Pd$_6$Au$_3$In$_2$Sb (Immm), (001) surface, film thickness 19.3 Å / LDA / density of states within about 0.2 eV of the Fermi level 0.457 states/eV per atom
BaRu$_2$As$_2$, (101) film, film thickness ~8 Å, plane indexed on the ordered lattice, Bi replacing the outermost As atoms / LDA / density of states within about 0.2 eV of the Fermi level 0.983 states/eV per atom
AgSn$_5$ (Cmmm), (010) surface, film thickness 22.0 Å / MS-B86bl (remark: doubtful) / density of states within about 0.2 eV of the Fermi level 0.443 states/eV per atom
Hf$_3$Cu (P4/mmm) / rVV10 / density of states within about 0.2 eV of the Fermi level 0.861 states/eV per atom / mean Fermi velocity 2.658 10⁵ m/s
MnP-type PdGe (Pnma), (110) surface, 4.5 Å film / PBEsol (remark: doubtful: the average over energy may be far from the value at the Fermi level itself, and can even change the other way) / density of states within about 0.2 eV of the Fermi level 0.466 states/eV per atom
BaCa$_2$Mg (P4/mmm), (110) surface, film thickness 5.5 Å / PBEsol / density of states within about 0.2 eV of the Fermi level 1.393 states/eV per atom
Sc5GeSe5 (C2/m), (100) surface, 17.1 Å film / r2SCAN / density of states within about 0.2 eV of the Fermi level 0.347 states/eV per atom
CoPd$_2$ (Immm), (110) surface, film thickness 10.9 Å / rMS-RPBEl / density of states within about 0.2 eV of the Fermi level 0.711 states/eV per atom / spin polarisation near the Fermi level -52.56 % / largest spin moment on one atom 2.256 μB